DFT results

TiCu2Al (Fm-3m), -0.8% biaxial strain in the (001) plane by EAM (force field) => strain energy E_s -0.361 meV per atom, mean in-plane stress (negative in compression) 0.527 GPa
monoclinic BaP3 (C2/m), +3% biaxial strain in the (100) plane, other dimensions held by r2SCAN meta-GGA => strain energy E_s 14.36 meV per atom, mean in-plane stress (negative in compression) 2.955 GPa
InN (F-43m), -2.4% biaxial strain in the (001) plane by DFT-LDA => strain energy E_s 8.229 meV per atom, mean in-plane stress (negative in compression) -3.685 GPa
monoclinic AgPbBr3 (Pm), +2.4% biaxial strain in the (001) plane by r2SCAN meta-GGA => strain energy E_s 3.302 meV per atom, mean in-plane stress (negative in compression) 0.547 GPa
cubic LaNiBi (F-43m), +2.4% shear strain between [001] and [110] by AM05 => strain energy E_s 1.259 meV per atom, tangential stress 0.689 GPa
monoclinic Cu2CdGeSeTe3 (Cm), +0.75% biaxial strain in the (001) plane by r2SCAN meta-GGA => strain energy E_s 0.597 meV per atom, mean in-plane stress (negative in compression) 0.463 GPa
pseudocubic Si3P4 (P-43m), +1.5% biaxial strain in the (110) plane by r2SCAN meta-GGA => strain energy E_s 4.902 meV per atom, mean in-plane stress (negative in compression) 2.788 GPa
tetragonal CaWO4, +1.5% shear strain between [001] and [110] by PET-MAD-S 1.6 (machine-learned potential) => strain energy E_s 0.326 meV per atom, tangential stress 0.525 GPa
wurtzite CdSe, +2% uniaxial strain along [1-100] by DFT (PBEsol) => strain energy E_s 1.446 meV per atom, uniaxial stress (tension positive) 0.880 GPa
tetragonal Ba4CaTe5 (I4/mmm), +2.4% biaxial strain in the (110) plane by r2SCAN meta-GGA => strain energy E_s 11.25 meV per atom, mean in-plane stress (negative in compression) 1.674 GPa
cubic Sr8RuIr3 (Pm-3m), +2% uniaxial strain along [111], other dimensions held by SevenNet-0 (machine-learned potential) => strain energy E_s 1.724 meV per atom, uniaxial stress (tension positive) 0.828 GPa
Sr3Sc2O6 (I4/mmm), -2.4% biaxial strain in the (001) plane by r²SCAN+rVV10 => strain energy E_s 13.87 meV per atom, mean in-plane stress (negative in compression) -6.394 GPa
trigonal HfSn2O6 (P-31m), -1.2% uniaxial strain along [0001] by N12 => strain energy E_s 0.951 meV per atom, uniaxial stress (tension positive) -1.892 GPa
BeO (F-43m), +2% biaxial strain in the (110) plane, other dimensions held by SevenNet-0 (machine-learned potential) => strain energy E_s 8.869 meV per atom, mean in-plane stress (negative in compression) 9.514 GPa
cubic NaKInGaF6 (F-43m), +3% shear strain between [001] and [110] by PET-OMat-S+D3(BJ) (machine-learned potential) => strain energy E_s 0.678 meV per atom, tangential stress 0.500 GPa
GaAl3N4 (P-4m2), -1.2% biaxial strain in the (001) plane by PET-OMAD-S+D3(BJ) (machine-learned potential) => strain energy E_s 2.618 meV per atom, mean in-plane stress (negative in compression) -3.377 GPa
trigonal InSbSSe2 (P3m1), +3% shear strain between [11-20] and [1-100] by DFT-LDA => strain energy E_s 1.920 meV per atom, tangential stress 0.835 GPa
trigonal Hf2Zr2S3Se5 (P3m1), +3% biaxial strain in the (0001) plane by r²SCAN+D3(BJ) => strain energy E_s 19.73 meV per atom, mean in-plane stress (negative in compression) 4.134 GPa
tetragonal PdO, +3% uniaxial strain along [001], other dimensions held by DFT-LDA => strain energy E_s 12.77 meV per atom, uniaxial stress (tension positive) 11.04 GPa
Ga2S2Te (Cc), -3% uniaxial strain along [100] by r²SCAN+SOC => strain energy E_s 4.159 meV per atom, uniaxial stress (tension positive) -1.760 GPa
hexagonal ZnO (P63mc), +0.5% biaxial strain in the (11-20) plane by Tersoff (force field) => strain energy E_s 0.421 meV per atom, mean in-plane stress (negative in compression) 1.161 GPa
rock-salt TiN (Fm-3m), +1% biaxial strain in the (111) plane by MEAM (force field) => strain energy E_s 3.594 meV per atom, mean in-plane stress (negative in compression) 5.918 GPa
tetragonal Pt2SSe (P-4m2), -1% uniaxial strain along [110] by SG4 => strain energy E_s 0.190 meV per atom, uniaxial stress (tension positive) -0.291 GPa
monoclinic AuGeAs2 (C2/m), +3% biaxial strain in the (100) plane by MACE-MPA-0 (machine-learned potential) => strain energy E_s 14.55 meV per atom, mean in-plane stress (negative in compression) 3.437 GPa